DFT results

With r²SCAN, we obtain for an Al-for-Si substitution (AlSi) (site 7 of 10) in SnGeSi10 in No. 25 (substituted fraction x = 1/20) an energy of substitution of 0.73 eV.
Calculations on a neutral vanadium-on-Ti antisite in Hf3TiVN5 in No. 160 (relative to the pure elements, supercell of 40 atoms) with MACE-MPA-0 (machine-learned potential) yield an energy of formation of 1.40 eV.
Calculations on the (110) surface of TaWN2 in Cmc21 (12.2 Å film) with HISS yield a vacuum work function of 3.67 eV.
With r²SCAN, we obtain for a Mn-for-Ge substitution (MnGe) (site 5 of 7) in Ge7C in No. 44 (substituted fraction x = 1/28) (remark: doubtful: the moment doesn't fit the electron count, so bands are partly filled on this k-mesh) a total magnetic moment per cell of 3.505 μB and a largest atomic spin magnetic moment of 3.549 μB.
Calculations on Cu8GaGe2 in No. 71 with HSE yield a calculated band gap Eg of 0.00 eV.
Calculations on Sn substituting for Ga in perovskite YGaO3 in Pnma (1 in 8) with r²SCAN yield an energy of substitution of 3.65 eV.
Calculations on the (100) surface of Zn2NBr in Pna21 (9.3 Å film) with HISS+SOC yield an E_vac − E_CBM of 3.30 eV.
Calculations on an atomically thin sheet of Sr2TeBr2 in No. 166 (3 ML) with optB88-vdW yield an E_vac − E_CBM of 3.23 eV.
With PET-OMat-S (machine-learned potential), we obtain for a (1 0 0) slab of BaAuZn2Si in No. 107 (8.8 Å slab) a surface energy of 0.63 J m⁻².
Calculations on a (1 1 0) slab of BaCu4P2 in No. 12 (3.8 Å slab) with LDA yield a vacuum work function of 4.11 eV.
With r²SCAN, we obtain for an atomically thin sheet of MoTlOCl4 an E_vac − E_CBM of 5.43 eV.
With HSE, we obtain for Hf3Co2NiSi3 in No. 156 a calculated band gap Eg of 0.00 eV.
Calculations on PtAuGa2 in No. 164 with MACE-MPA-0 (machine-learned potential) yield a VRH shear modulus G of 20.26 GPa, a Hill Young's modulus EH of 56.65 GPa, an elastic constant C11 of 95.22 GPa, an elastic constant C12 of 80.45 GPa, an elastic constant C13 of 75.71 GPa and an elastic constant C33 of 228.2 GPa.
With optPBE-vdW, we obtain for Hf substituting for Cu in CuSiO3 in P21/m (1 in 6) (remark: not the ground state) a total magnetic moment per cell of 3 μB and a largest atomic spin magnetic moment of 0.515 μB.
With GGA-PBEsol, we obtain for a (0 0 1) slab of tetragonal cesium superoxide in No. 139 (7.1 Å slab) a calculated band gap Eg of 0.00 eV.
With r²SCAN, we obtain for a neutral Sn vacancy (site 3 of 3) in PbSnS2 in C2/m (48-atom cell, from the pure elements) (remark: doubtful: the cells may differ in a second way, such as a distortion that only some of them made, so their differences needn't come from the stated change) an energy of formation of 0.53 eV.
With LDA, we obtain for a P-for-Se substitution (PSe) in K2SnSeTe in No. 2 (substituted fraction x = 1/6) (remark: doubtful) a total magnetic moment per cell of 0.001 μB and a largest atomic spin magnetic moment of 0.000 μB.
With r²SCAN, we obtain for a neutral vacant Si site (VSi) (4-fold site) in Y2Ni4AlSi3 in No. 115 (relative to the pure elements, supercell of 30 atoms) an energy of formation of 3.51 eV.
With RS-DDH, we obtain for CuInHf2O6 in No. 146 a calculated largest energy gap near the Fermi level of 3.357 eV and a calculated gap between the highest occupied and lowest unoccupied levels of 3.357 eV.
Calculations on a Cd-for-Al substitution (CdAl) in MgPt9Al2 in No. 123 (substituted fraction x = 1/8) with r2SCAN+SOC yield a near-Fermi-level density of states (DOS, window half-width ≈ 0.4 eV) of 0.653 states/eV per atom.
Calculations on a (1 1 0) slab of L21 GdAu2In (7.3 Å slab) with GGA-PBEsol yield a near-Fermi-level density of states (DOS, window half-width ≈ 0.2 eV) of 0.783 states/eV per atom, a DOS spin polarization near EF of -27.18 % and a largest atomic spin magnetic moment of 6.960 μB.
Calculations on an In-for-Sn substitution (InSn) in MgRhCuSn in No. 216 (25% In doping) with WC (remark: doubtful) yield a near-Fermi-level density of states (DOS, window half-width ≈ 0.4 eV) of 0.399 states/eV per atom.
Calculations on Sr2ZrO4 in Pbam with GGA-PBEsol yield a V/N of 14.7 Å³/atom.
Calculations on a Sc-for-Zr substitution (ScZr) (site 1 of 2) in a sheet of Zr4SnSe10 (25% Sc doping) with LDA (remark: doubtful) yield a vacuum work function of 6.30 eV.
Calculations on a (0 0 1) slab of cadmium diarsenide (CdAs2) in No. 92 (15.5 Å slab) with LDA yield an E_vac − E_CBM of 3.80 eV.
With r²SCAN, we obtain for Ti substituting for Sc in ScAgSe2 in P-3m1 (1 in 9) an a of 3.885 Å, a lattice constant c of 6.624 Å, an average distance from the dopant site to its 6 nearest neighbors of 2.669 Å and a ΔV_atom/V_atom of -0.758 %.
Calculations on Gd substituting for V (9-fold site) in beta-V2O5 in P21/m (1 in 8) with BEEF-vdW yield a total magnetic moment per cell of 7 μB and a largest atomic spin magnetic moment of 6.757 μB.
Calculations on Sr6LiMgIn4 in No. 12 with HSE yield a near-Fermi-level density of states (DOS, window half-width ≈ 0.4 eV) of 0.603 states/eV per atom and an energy relative to the composition-weighted average of Sr3MgIn2 and Sr3LiIn2 in their Cmmm forms of -0.753 meV per atom.
With GGA-PBEsol, we obtain for a (0 1 0) slab of CrAl in No. 62 (8.3 Å slab) (remark: doubtful) a vacuum work function of 4.60 eV.
With OFR2, we obtain for a Sn-for-P substitution (SnP) in BaNbP2O8 in No. 164 (substituted fraction x = 1/6) a near-Fermi-level density of states (DOS, window half-width ≈ 0.4 eV) of 0.009 states/eV per atom.
Calculations on the (001) surface of Np in Pnma (3.5 Å film) with r²SCAN yield a vacuum work function of 3.09 eV.
Calculations on ordered ZrIn0.5Al0.5 in No. 139 with r²SCAN yield a calculated band gap Eg of 0.00 eV.